Computed values

With r2SCAN, we obtain for the (100) surface plane of IrGe (Pnma) (11.1 Å film) an electron work function of 4.85 eV.

With r2SCAN, we obtain for TiPd₂ (C2/m) an electronic density of states near the Fermi level (within about 0.4 eV) of 0.559 states/eV per atom.

Calculations on the (101) surface plane of Y₂Ti₂O₅S₂ (I4/mmm) (7.4 Å film) with PET-OMAD-S (machine-learned potential) yield a specific surface energy of 0.97 J m⁻².

With optB88-vdW, we obtain for Hf₃P (I4̄) (remark: doubtful: it includes the strain energy of another functional's geometry) a formation energy from the elements of -0.77 eV/atom.

With HSE06+D3, we obtain for TiSnS₃Se (Pm) a computed direct band gap of 1.224 eV.

With HSE06, we obtain for the point defect Hg_Zn (next to 8 Hf, 1 Pt and 5 Zn) in Hf₅PtZn₄ (P4/mmm) (1 in 16) an electronic density of states near the Fermi level (within about 0.4 eV) of 0.423 states/eV per atom.

With r2SCAN, we obtain for the (001) surface plane of ZrCoGe (Pnma) (10.7 Å film) a specific surface energy of 2.53 J m⁻².

With HSE06, we obtain for the point defect W_Si in HP3-SiS₂ (1 in 8) a computed widest gap in the density of states around EF of 1.655 eV and a computed HOMO-LUMO gap of 1.112 eV.